First-principles data

## orthorhombic chromium vanadate, (112) face, terminated by 2 O, with O beneath, from the bulk band edges
r²SCAN+U results
IP: 7.45 eV

## Bi2FeAl3O9 (space group Pbam), random alloy
r²SCAN+U results
mean abs. μ_spin in Fe spheres: 3.85 μB

## wolframite-type magnesium tungstate (space group P2/c), vacancy on the O sublattice (V_O), Wyckoff site 4g, x = 0.28, y = 0.39, z = 0.06, growth conditions minimizing the defect's E_form
r²SCAN with HSE06 band edges results
remark: further charges may be stable
E_form (EF at midgap): 0.35 eV

## Ba3Hf2S7 (space group I4/mmm), (101) surface, ending in half a plane of S over HfS, S and Ba
r²SCAN+rVV10 results
surface energy: 0.75 J/m2